Simulation summary

transition-state theory on optB88-vdW//r2SCAN+rVV10 run on amorphous HfO2 with 6.7 F per nm², reaction F* + MoOCl4 → Cl* + MoOFCl3, 1.19 nm² cell, gas at 10 Pa (remark: r2SCAN+rVV10 missed its lab check on sticking probabilities; one patch of a glass that a learned potential made; the slab has a lower form; with estimated vibrations) finished: Arrhenius parameter E_a for the rate constant from the adsorbed state at 250 °C = 1.12 eV, log10 of the forward rate constant from the adsorbed state (s⁻¹) at 250 °C = 2.0, log10(k_rev/s⁻¹) at 250 °C = 4.3, log10 of the reactive sticking probability at 250 °C = -1.9